Simulation summary

r²SCAN gives Ba$_3$Pd$_6$In$_5$ (space group Immm, #71) a CIELAB lightness L* of 77, an a* of 1, a CIELAB b* of 3 and a chroma (C*$_{ab}$) of 3. r²SCAN+rVV10 gives TlMgBr$_3$ (space group Pnma, #62) a computed minimum direct energy gap of 3.62 eV and a computed band gap in the presence of spin-orbit coupling of 2.59 eV. r²SCAN+rVV10 gives La$_5$CoBi$_2$ (space group Pbam, #55) a total DOS at the Fermi energy calculated with SOC of 0.68 per eV per atom. r²SCAN+U predicts that Na$_3$FeSiO$_4$(CO$_3$) (space group P2$_1$/m, #11) has a number of 3d electrons per iron atom in filled states of 5.6, a Fe 3d-band center vs. VBM (occupied states) of -5.49 eV, a number of 3p electrons per silicon atom in filled states of 0.9, a Si 3p-band center vs. VBM (occupied states) of -3.79 eV, a number of 2p electrons per carbon atom in filled states of 1.4 and a C 2p-band center vs. VBM (occupied states) of -6.12 eV. r²SCAN predicts that MnNi6Ge (space group P4/mmm) has a R at λ = 450 nm of 59 %, a R at λ = 550 nm of 65 %, a R at λ = 633 nm of 64 % and a R at λ = 650 nm of 64 %. r²SCAN + SOC predicts that BaAgScS$_3$ (space group Pnma, #62) has a r²SCAN bandgap including SOC of 1.26 eV. r²SCAN gives Hf$_2$CuGa (space group Amm2, #38) a real dielectric function ε$_1$(633 nm) of -2.6 and an optical dielectric constant (imaginary part, 633 nm) of 13. r²SCAN gives YPd$_2$Sn (space group P2$_1$/m, #11) a bulk modulus of 95 GPa. r²SCAN+rVV10 gives NHS$_2$O$_4$Cl$_2$ (space group P2$_1$/c, #14) a principal component of the electric field gradient at the nitrogen site of -11.0 ×10²¹ V/m², a nitrogen electric field gradient (EFG) asymmetry parameter of 0.45, a magnitude of the N quadrupole coupling constant of 5.45 MHz, a maximum nitrogen nuclear quadrupole resonance (NQR) frequency of 4.70 MHz, a principal component of the electric field gradient at the hydrogen site of 2.97 ×10²¹ V/m² and a hydrogen electric field gradient (EFG) asymmetry parameter of 0.22. r²SCAN predicts that PbSO4 (space group Pnma) has a computed minimum direct energy gap of 4.93 eV and a computed band gap in the presence of spin-orbit coupling of 4.34 eV. HSE06 predicts that Ag$_8$VS$_6$ (space group Pmn2$_1$, #31) has a computed minimum direct energy gap of 1.03 eV. r²SCAN+U gives Rb2Ni(SeO4)2·6H2O (space group P21/c) a single-crystal elastic constant C44 of 9.3 GPa, a single-crystal elastic constant C55 of 14.8 GPa, a single-crystal elastic constant C66 of 5.9 GPa, a single-crystal elastic constant C15 of -5.4 GPa, a single-crystal elastic constant C25 of 1.3 GPa and a single-crystal elastic constant C35 of -1.7 GPa. r²SCAN+rVV10 gives In$_2$GaBi$_2$ (space group Ibam, #72) a magnitude of the Ga quadrupole coupling constant of 14.2 MHz, a maximum gallium nuclear quadrupole resonance (NQR) frequency of 7.98 MHz, a principal component of the electric field gradient at the bismuth site of -15.3 ×10²¹ V/m², a bismuth electric field gradient (EFG) asymmetry parameter of 0.68, a magnitude of the Bi quadrupole coupling constant of 156 MHz and a maximum bismuth nuclear quadrupole resonance (NQR) frequency of 24.9 MHz. r²SCAN gives BaB4O6F2 (space group Cc) a volume of 15 Å^3/atom. r²SCAN gives LiBaPd2Ge2 (space group P-3m1) an ε$_2$^inter(0.5 eV) of 13, an ε$_2$^inter(0.75 eV) of 30, an ε$_2$^inter(1 eV) of 29, an ε$_2$^inter(1.25 eV) of 10, an ε$_2$^inter(1.5 eV) of 8.9 and an ε$_2$^inter(2 eV) of 16. r²SCAN predicts that Hf$_2$GaGe$_3$ (space group Amm2, #38) has a total DOS at the Fermi energy calculated with SOC of 0.22 per eV per atom. r²SCAN predicts that Mg$_2$Ni$_2$Al$_3$ (space group C2/m, #12) has a magnitude of the Ni quadrupole coupling constant of 13.2 MHz and a maximum nickel nuclear quadrupole resonance (NQR) frequency of 6.66 MHz. r²SCAN+rVV10 predicts that Cd$_2$GeSe$_4$ (space group I-4, #82) has a heat of formation of -0.6 eV atom⁻¹. r²SCAN predicts that Ba2CeAg5S6 (space group C2/m) has an energy above the convex hull of 0.0 meV per atom, a cohesive energy per atom of 4.12 eV atom⁻¹ and a density ρ of 5.71 g/cm^3. r²SCAN+rVV10 shifted to the HSE06 gap gives C7H12AgNO3S (space group C2) a static refractive index n(0) of 1.68, a clamped-ion dielectric permittivity ε(∞) of 2.82, a RI at 589 nm of 1.70, a birefringence Δn at long wavelengths of 0.056, a birefringence at a wavelength of 589 nm of 0.060 and an Abbe value of 39. r²SCAN+rVV10 predicts that Cs$_2$AgBaBr$_5$ (space group Cmc2$_1$, #36) has an average QTAIM atomic volume of Cs of 38.1 Å^3, an average QTAIM atomic volume of Ag of 24.6 Å^3, an average QTAIM atomic volume of Ba of 28.4 Å^3 and an average QTAIM atomic volume of Br of 42.6 Å^3. HSE06 predicts that CoTcCl$_6$ (space group C2/m, #12) has a computed minimum direct energy gap of 2.97 eV. r²SCAN predicts that Zr$_2$SnN (space group R-3m, #166) has a principal component of the electric field gradient at the nitrogen site of 0.22 ×10²¹ V/m², a nitrogen electric field gradient (EFG) asymmetry parameter of 0.00, a magnitude of the N quadrupole coupling constant of 0.111 MHz and a maximum nitrogen nuclear quadrupole resonance (NQR) frequency of 0.083 MHz. r²SCAN gives Y$_2$Rh$_3$Al (space group R-3m, #166) a volume of 18 Å^3/atom. r²SCAN gives Li$_4$SmTb$_3$Se$_8$ (space group R-3m, #166) a Li–Se nearest-neighbor distance of 2.83 Å, a Tb–Se nearest-neighbor distance of 2.87 Å and a Sm–Se nearest-neighbor distance of 2.90 Å. r²SCAN+rVV10 predicts that C$_2$H$_5$N$_3$S$_2$ (space group P2$_1$, #4) has an electron density-of-states effective mass of 7.2 mₑ, an electron effective density of states (Nc) at room temperature of 4.8e+20 cm^-3, an E$_{CB2}$ − E$_{CB1}$ of 0.00 eV, an effective mass of holes of 5.3 mₑ, an effective hole mass for density of states calculations of 5.9 mₑ and a valence band effective density of states N$_v$ at room temperature of 3.6e+20 cm^-3. r²SCAN+rVV10 predicts that Fr$_6$H$_5$Br (space group C2/m, #12) has a number of 1s electrons per hydrogen atom in filled states of 1.6, a H 1s-band center vs. VBM (occupied states) of -0.49 eV, a number of 4p electrons per bromine atom in filled states of 5.8 and a Br 4p-band center vs. VBM (occupied states) of -2.56 eV. HSE06 predicts that LaCuMgSe$_3$ (space group P2$_1$/m, #11) has a computed VBM–CBM gap of 1.5 eV. r²SCAN gives RuIrGa$_2$ (space group P4/mmm, #123) an ε$_2$^inter(3 eV) of 13 and an ε$_2$^inter(5 eV) of 6.6. r²SCAN gives Mg$_4$In$_7$Sn (space group P-1, #2) a Mg–In nearest-neighbor distance of 3.15 Å and a Mg–Sn nearest-neighbor distance of 3.23 Å. r²SCAN+rVV10 gives C$_{17}$H$_9$Cl$_2$NO$_3$Zn (space group P-1, #2) an effective electron mass at 3° to the a direction of 2.3 mₑ, an electron effective mass m$_e$* at 8° from the (001) normal of 11 mₑ and an effective mass of electrons (3° from the normal to the a–c plane) of 39 mₑ. r²SCAN+U shifted to the HSE06 gap gives magnesium cobalt pyrophosphate (space group P2$_1$/c, #14) a static refractive index n(0) of 1.65, a clamped-ion dielectric permittivity ε(∞) of 2.74, a RI at 589 nm of 1.67, a birefringence Δn at long wavelengths of 0.021, a birefringence at a wavelength of 589 nm of 0.021 and an Abbe value of 71.